First-principles data

Crystal; System; Functional; Remark; ΔE_diss(0 K) [eV]
gas-phase fragmentation reaction [IrF₂(OH)]⁺ → [OH]⁺ + IrF₂; -; ωB97M-V//ωB97X-D3(BJ); not checked against measurements; 5.53
the gas-phase dissociation AlBrI2⁻ → AlBrI + I⁻; -; ωB97M-V//ωB97X-D3(BJ); not checked against measurements; 2.03
gas-phase dissociation CNMe⁺ → NMe + C⁺; parent molecule: methyl isocyanide; ωB97M-V//ωB97X-D3(BJ); not checked against measurements; 8.66
gas-phase dissociation Mo(cod)(CO)⁺ → Mo(cod) + CO⁺; cod: 1,5-cyclooctadiene; ωB97M-V//ωB97X-D3(BJ); not checked against measurements; 9.88
gas-phase dissociation CoMe(CO)3⁺ → CoMe(CO)2 + CO⁺; -; ωB97M-V//ωB97X-D3(BJ); "not checked against measurements; the double hybrid and the other functionals disagree"; 7.94
RuF₃(OH)⁻(g) → RuF₂(OH)⁻(g) + F(g); -; ωB97M-V//ωB97X-D3(BJ); "not checked against measurements; a ground state's spin is unsure"; 5.03
SbCl₂I⁻(g) → SbClI⁻(g) + Cl(g); -; ωB97M-V//ωB97X-D3(BJ); "not checked against measurements; a ground state's spin is unsure"; 3.33
SiCl₂I₂⁻(g) → SiClI₂⁻(g) + Cl(g); -; ωB97M-V//ωB97X-D3(BJ); not checked against measurements; 2.73
gas-phase dissociation Hf(MeCp)Me⁻ → Hf(MeCp)⁻ + CH3; -; ωB97M-V//ωB97X-D3(BJ); "not checked against measurements; a ground state's spin is unsure"; 3.27
the gas-phase dissociation ScH3⁻ → ScH2 + H⁻; -; ωB97M-V//ωB97X-D3(BJ); not checked against measurements; 3.13
O⁺ elimination from RuO(OH)₂⁺ in vacuum to yield Ru(OH)₂; -; ωB97M-V//ωB97X-D3(BJ); not checked against measurements; 8.96
gas-phase dissociation ZnEt(OSiMe3)⁺ → Zn(OSiMe3)⁺ (rearranged) + C2H5; -; ωB97M-V//ωB97X-D3(BJ); not checked against measurements; 0.32
gas-phase dissociation SiCpF3⁻ → SiF3⁻ + Cp; -; ωB97M-V//ωB97X-D3(BJ); "not checked against measurements; the ion is at best metastable"; 0.66
gas-phase dissociation Zr(MeCp)2Me(OMe)⁺ → Zr(MeCp)2Me⁺ + OCH3; -; ωB97M-V//ωB97X-D3(BJ); not checked against measurements; 2.50
GaBr₂⁺ formation from gaseous GaHBr₂⁺ by neutral loss of H; -; ωB97M-V//ωB97X-D3(BJ); not checked against measurements; 0.86
gas-phase dissociation SnF(dmamp)⁻ (rearranged) → SnF + dmamp⁻; dmamp: 1-dimethylamino-2-methyl-2-propoxo; ωB97M-V//ωB97X-D3(BJ); not checked against measurements; 2.56
gas-phase dissociation CF3CF2CH3⁻ (much stretched) → CH3CF2 + CF3⁻; parent molecule: 1,1,1,2,2-pentafluoropropane; ωB97M-V//ωB97X-D3(BJ); "not checked against measurements; the ion is at best metastable"; 1.41
gas-phase dissociation [(NbF5)2]⁻ → NbF5⁻ + NbF5; -; ωB97M-V//ωB97X-D3(BJ); not checked against measurements; 2.03
SiH₂(NH₂)⁺ formation from gaseous SiH₃(NH₂)⁺ by neutral loss of H; -; ωB97M-V//ωB97X-D3(BJ); not checked against measurements; 0.96
H⁺ elimination from Mo(O)H⁺ in vacuum to yield MoO; -; ωB97M-V//ωB97X-D3(BJ); not checked against measurements; 8.59
gas-phase dissociation Ta(NtBu)⁻ → Ta⁻ + NtBu; -; ωB97M-V//ωB97X-D3(BJ); "not checked against measurements; an atom's spin-orbit lowering may be too small"; 6.14
the gas-phase dissociation SiH2FI⁺ → SiH2F + I⁺; -; ωB97M-V//ωB97X-D3(BJ); not checked against measurements; 3.91
gas-phase unimolecular decomposition of the CF₃CH₂OCF₂CHF₂ cation to the CHF₂CF₂OCH₂ cation and neutral CF₃; parent molecule: 1,1,2,2-tetrafluoroethyl 2,2,2-trifluoroethyl ether; ωB97M-V//ωB97X-D3(BJ); not checked against measurements; 0.83
SnH₃(NiPr₂)⁻(g) → SnH₂(NiPr₂)⁻(g) + H(g); -; ωB97M-V//ωB97X-D3(BJ); "not checked against measurements; the ion is at best metastable"; 0.85
TiFCl₃⁻(g) → TiFCl₂⁻(g) + Cl(g); -; ωB97M-V//ωB97X-D3(BJ); "not checked against measurements; unsure, as CCSD(T) disagrees"; 4.74
loss of O⁻ from gaseous SOBr⁻ to give SBr; -; ωB97M-V//ωB97X-D3(BJ); "not checked against measurements; a ground state's spin is unsure"; 5.19
gas-phase dissociation TaCl4(NMe2)⁺ → TaCl3(NMe2)⁺ + Cl; -; ωB97M-V//ωB97X-D3(BJ); not checked against measurements; 1.66
CH₂⁺ formation from gaseous CH₂Br⁺ by neutral loss of Br; -; ωB97M-V//ωB97X-D3(BJ); not checked against measurements; 5.07
OH⁺ formation from gaseous H₂O⁺ by neutral loss of H; -; ωB97M-V//ωB97X-D3(BJ); not checked against measurements; 5.49
rearranged CrO₂I₂⁺ → CrO₂I⁺ + I (gas phase); -; ωB97M-V//ωB97X-D3(BJ); "not checked against measurements; unsure, as CCSD(T) disagrees; the double hybrid and the other functionals disagree; includes a large, rough spin-orbit shift; a ground state's spin is unsure; spin-contaminated"; 1.95
S⁺ elimination from OsS₃⁺ in vacuum to yield OsS₂; -; ωB97M-V//ωB97X-D3(BJ); not checked against measurements; 5.62
gas-phase dissociation WMe5⁻ → WMe4 + CH3⁻; -; ωB97M-V//ωB97X-D3(BJ); not checked against measurements; 2.66